Simulation summary

Within r2SCAN+rVV10, Sc₅As₄Te (P6₃/mmc, hexagonal) is found to have a shear modulus of 59 GPa and a Young's modulus of 145 GPa.

lanthanum aluminum selenide (La₃AlSe₆) (Cmc2₁, orthorhombic) was studied in DFT-r2SCAN, where its volume equals 30 Å³/atom.

Within DFT-r2SCAN, the Mg-Au-In compound Mg₃Au₂In (Pmc2₁, orthorhombic) is found to have a formation energy of -0.5 eV/atom.

hafnium aluminum nitride (Hf₄AlN₂) (Cmcm, orthorhombic) was studied in DFT-r2SCAN, where its bulk modulus equals 185 GPa.

Within DFT-r2SCAN, the Sc-Pd-Ag compound Sc₂PdAg (P4/mmm, tetragonal) is found to have a shear modulus of 34 GPa and a Young's modulus of 92 GPa.

AgCuAl2S4 (I-42m) was studied in DFT-r2SCAN, where its formation energy equals -0.9 eV/atom.

Within DFT-r2SCAN, Ni4Cu5 (I4/mmm) is found to have a formation energy of 0.0 eV/atom.

the Ag-Au-In compound Ag₂Au₂In (C2/c, monoclinic) was studied in DFT-r2SCAN, where its formation energy equals -0.1 eV/atom.